{"formula": "cubic Fe3Mo3N", "sg": "Fd-3m, no. 227", "case": "point defect Mo_i⁰, 28-atom cell", "xc": "GGA-PBE", "remark": "not the ground state", "density of states within about 0.4 eV of the Fermi level [states/eV per atom]": 0.986, "spin polarisation near the Fermi level [%]": 0.69, "net spin moment of the cell [μB]": 11.41, "largest spin moment on one atom [μB]": 1.497}